First-principles data

PBEsol run on intermetallic SrCd, (110) thin film, approximately 11 Å thick, with Ba on the outermost Sr sites finished: E_vac − E_F = 2.5 eV
PBE+D3(BJ) run on MgZnO2 (P3m1), neutral Mg-on-Zn antisite, 36-atom cell finished: calculated maximum bandgap in the neighbourhood of the Fermi energy = 1.783 eV, calculated gap between the highest occupied and lowest unoccupied levels = 1.783 eV; vs experiment: Mg0.5Zn0.5O (alloy): band gap 4.5 eV (film)
LDA run on Ga3Al4P7 (gallium aluminum phosphide) (R3m), Cd_Ga center (site 3 of 3), 1 out of 9 (remark: doubtful: it includes the strain energy of another functional's geometry) finished: substitution energy = 1.6 eV
r²SCAN+D3(BJ) run on alpha-ZrNBr, neutral Va_Br center, calculated in a cell of 24 atoms finished: average outward displacement of the defect's nearest neighbors = 0.054 Å, greatest distance moved by any host atom = 0.106 Å
PBE run on Sb2Se2Te (R3m), two-dimensional (2D) nanosheet, layer number N = 1 finished: calculated minimum vertical band gap = 1.003 eV
PBE+D3(BJ) run on zinc blende InN (110) surface, 10.7 Å thick finished: EA = 4.8 eV; vs experiment: InN (P63mc): electron affinity 5.8 eV (approximate)
PBE run on LaCl3 (lanthanum chloride), (0001) thin film, approximately 9 Å thick, with I on the outermost Cl sites finished: ionisation energy = 6.1 eV
PBEsol run on intermetallic MnBi (11-20) surface (P6_3/mmc), 6.2 Å thick finished: total magnetic moment per atom = 1.8 μB/atom
PBE run on MgCd3O4 (Cm), (010) surface, 5.3 Å film finished: ionisation energy = 5.7 eV
MACE-MPA-0 (machine-learned potential) run on BSbO4 (I41/amd), (110) surface, 6.7 Å film finished: surface energy γ = 0.9 J m-2
r²SCAN run on intermetallic WMoCuAl5 (P4/mmm), Hf_W center, 1 out of 4 finished: average DOS within approximately ±0.4 eV of the Fermi level = 0.216 states/eV per atom
PBE run on HfW5N6 (P-31m), (10-10) surface, 13.0 Å film finished: mean NN distance = 2.142 Å, vertical distance between the film's topmost and bottommost nuclei = 11.38 Å, smallest interatomic separation = 2.041 Å